Calculated properties

Y2Mo1.5Ti0.5O7 in Fd-3m, chemically disordered alloy by r²SCAN+U (remark: The cell didn't keep the structure that is given, since the atoms of one kind of site moved 0.10 Å together, so its values are those of a distorted form) => energy of formation -3.14 eV per atom
Cu2Cd0.5Mg0.5SiSe4 in Pmn21, chemically disordered alloy by r2SCAN => energy of formation -0.56 eV per atom
(ScxGd1−x)2O3 (x = 0.25) in Ia-3, chemically disordered alloy by r2SCAN => energy of formation -3.72 eV per atom
alumotantite (aluminum tantalate) by r2SCAN => energy of formation -3.21 eV per atom
YxBa1−xSi (x = 0.733) in Cmcm, chemically disordered alloy by r2SCAN => energy of formation -0.67 eV per atom
ZrVO4 in P2/c by r²SCAN+U => energy of formation -3.15 eV per atom
(AgxCu1−x)2CdGeS4 (x = 0.75) in Pmn21, chemically disordered alloy by r2SCAN => energy of formation -0.46 eV per atom
In7AlAs8 in F-43m by r²SCAN+rVV10 => energy of formation -0.38 eV per atom